DFT results

Crystal  Symmetry  Method  Plasma energy [eV]  Root-mean-square Fermi velocity [×10⁵ m/s]  Bulk resistivity × electron mean free path [×10⁻¹⁶ Ω m²]  ωp,min [eV]  Maximum Drude plasma frequency [eV]  ρ × λ (best axis) [×10⁻¹⁶ Ω m²]
La2Pt6GaB  I4mm, #107  r²SCAN  3.59  7.86  31.1  3.56  3.66  29.0